Calculated properties

r2SCAN meta-GGA run on Ba2YAmO6 (Fm-3m, No. 225) finished: E above hull = 15 meV per atom, cohesive energy (E_coh) = 5.94 eV/atom, ρ = 7.15 g/cc, SOC-corrected formation energy = -3.247 eV/atom
r2SCAN+rVV10 run on Rb2CdU3S8 (R3m, No. 160) finished: effective mass of electrons in the (001) plane = 1.8 m_0
r2SCAN + SOC run on LaCo2PN (Cmcm, No. 63) finished: local orbital moment on Co for spin quantisation along the c axis = 0.080 Bohr magnetons, orbital magnetic moment of cobalt with spins along the a axis = 0.074 Bohr magnetons
r2SCAN meta-GGA run on Ba3Ga2Sn4 (C2/m, No. 12) finished: EFG Vzz (Ga) = -3.42 ×10²¹ V/m², ηQ(Ga) = 0.99, magnitude of the Ga quadrupole coupling constant = 14.1 MHz, highest nuclear quadrupole resonance frequency of gallium = 8.14 MHz